Compound	Symmetry	Method	Remark	Result
monoclinic RbLiMoO₄ (lithium rubidium molybdate)	Cc	r2SCAN	-	mean Bader basin volume (Rb) 27.0 Å³; mean Bader basin volume (Li) 3.0 Å³; mean Bader basin volume (Mo) 11.6 Å³; mean Bader basin volume (O) 19.7 Å³
Li3Tl(NO3)4	R32	r2SCAN	-	r2SCAN gap without the coupling 3.42 eV
orthorhombic ZrRh	Pnma	r2SCAN	-	absorption of a small sphere in water (400 to 700 nm) 11 μm²/μm³; absorption of a small sphere in water (700 to 1350 nm) 4.9 μm²/μm³
monoclinic Ca₃Sn₂N₂	P2₁/m	r2SCAN	-	states at the Fermi level per eV per atom of its element (Ca 3d) 0.098; states at the Fermi level per eV per atom of its element (Sn 5s) 0.016; states at the Fermi level per eV per atom of its element (Sn 5p) 0.34; states at the Fermi level per eV per atom of its element (N 2p) 0.069
monoclinic C₈H₄N₂	P2₁/c	r2SCAN+rVV10	-	field gradient Vzz (N) -8.02 ×10²¹ V/m²; field gradient's asymmetry (N) 0.06; quadrupole coupling size (N) 3.96 MHz; highest NQR line (N) 3.03 MHz
monoclinic Ca₂YNbO₆	P2₁/c	r2SCAN	-	energy above hull 10 meV/atom; cohesive energy 6.57 eV/atom; density 4.55 g/cm³
LaNiB4	I4/mmm	r2SCAN	-	resistivity times mean free path along worst axis 23.4 ×10⁻¹⁶ Ω m²
orthorhombic La₃Ru	Pnma	r2SCAN	-	shear modulus 13.1 GPa; Young's modulus 35.1 GPa; Poisson ratio 0.34; density 6.90 g/cm³; hydrostatic bulk modulus 37.5 GPa; universal anisotropy index 0.21
monoclinic Sr₆PtAg₂N	P2₁/c	r2SCAN	-	mean Bader charge (Sr) 1.26 e; mean Bader charge (Pt) -2.00 e; mean Bader charge (Ag) -1.76 e; mean Bader charge (N) -2.06 e
monoclinic Cs₄Hg₂ZnBi₂	C2/m	r2SCAN+rVV10	-	electrons per atom (filled shells, Bi 6s) 1.9; band centre from the valence band top (filled shells, Bi 6s) -9.90 eV; electrons per atom (filled shells, Bi 6p) 4.6; band centre from the valence band top (filled shells, Bi 6p) -0.89 eV
Pd6Au2B	Fm-3m	r2SCAN	metallic, and in good metals electrons carry most of the heat	bulk over shear modulus 4.10; longitudinal sound speed 4.19 km/s; transverse sound speed 1.80 km/s; mean sound speed 2.03 km/s; Debye temperature 247 K; minimum lattice thermal conductivity 0.72 W/(m K)
hexagonal Sc₃Mg₃Pd₂Au	P-62m	r2SCAN	-	theoretical band gap with spin-orbit coupling 0.00 eV